Calculated properties

Q: What does GGA-PBEsol give for the neutral point defect V<sub>Ni</sub> (next to 2 Fe, 2 Mn and 8 Ni) in FeMnNi<sub>6</sub> [#123] (32-atom simulation cell)?
A: The density of states within about 0.4 eV of the Fermi level is 0.908 states/eV per atom, the spin polarisation near the Fermi level is -13.43 %, the net spin moment of the cell is 38 μB and the largest spin moment on one atom is 3.278 μB.

Task: estimate the vdW-DF-cx result for the neutral point defect V<sub>Cu</sub> (site 1 of 3) in Cu<sub>3</sub>IrMg<sub>4</sub> [#123] (32-atom simulation cell).
Answer: density of states within about 0.4 eV of the Fermi level 0.373 states/eV per atom

Task: estimate the HLE17 result for Bi<sub>5</sub>PtSr<sub>8</sub> [#82].
Answer: density of states within about 0.4 eV of the Fermi level 0.583 states/eV per atom

Task: estimate the r2SCAN meta-GGA result for Ag<sub>2</sub>CaGeSn [#63].
Answer: density of states within about 0.4 eV of the Fermi level 0.332 states/eV per atom and energy of mixing from CaAg2Ge2 and CaAg2Sn2 in the I4/mmm structure 12.85 meV/atom

Task: estimate the rev-vdW-DF2 result for Hf<sub>2</sub>Nb<sub>2</sub>S<sub>5</sub>Te<sub>3</sub> [#6].
Answer: density of states within about 0.4 eV of the Fermi level 0.499 states/eV per atom

Q: What does r2SCAN meta-GGA give for the neutral point defect V<sub>In</sub> (10-fold site) in AlIn<sub>5</sub> [#69] (24-atom simulation cell)?
A: The density of states within about 0.4 eV of the Fermi level is 0.451 states/eV per atom.

Q: What does HISS give for the point defect I<sub>Te</sub> (site 2 of 2) in Bi<sub>3</sub>La<sub>8</sub>SeTe<sub>4</sub> [#166] (site fraction 1/8)?
A: The density of states within about 0.4 eV of the Fermi level is 0.426 states/eV per atom.

Task: estimate the GGA-PBEsol result for Zr2AgIn [I4/mmm].
Answer: density of states within about 0.4 eV of the Fermi level 0.921 states/eV per atom

Q: What does HISS give for the neutral point defect V<sub>Ba</sub> in AlBaSi<sub>2</sub>Zn [#119] (25-atom simulation cell)?
A: The density of states within about 0.4 eV of the Fermi level is 0.213 states/eV per atom.

Task: estimate the r2SCAN meta-GGA result for the neutral point defect V<sub>Ni</sub> (next to 1 Al, 3 La, 7 Ni and 1 Rh) in AlLa<sub>2</sub>Ni<sub>8</sub>Rh [#65] (36-atom simulation cell).
Answer: density of states within about 0.4 eV of the Fermi level 0.947 states/eV per atom

Q: What does r2SCAN+rVV10 give for W substituting for Hf in HfCoSi [Pnma] (12.5% W)?
A: The density of states within about 0.4 eV of the Fermi level is 0.574 states/eV per atom.

Task: estimate the GGA-PBEsol result for Au substituting for Mg in Mg2Ti3AlS8 [R-3m] (1 in 4).
Answer: density of states within about 0.4 eV of the Fermi level 0.517 states/eV per atom, spin polarisation near the Fermi level 22.39 %, net spin moment of the cell 2.613 μB and largest spin moment on one atom 0.348 μB